DFT results

r2SCAN+rVV10 run on NbOI2-type NbOCl2 monolayer, at +2% strain along the halogen-bridged axis with the other axis held, uniform polarization reversal at fixed lattice, at the transition state (remark: not checked against measurements) finished: distance from 6-fold coordinated niobium to the nearest oxygen atom = 1.82 Å, distance from 6-coordinate Nb to its farthest O neighbor = 2.05 Å, distance from 6-fold coordinated niobium to the nearest chlorine atom = 2.44 Å, distance from 6-coordinate Nb to its farthest Cl neighbor = 2.54 Å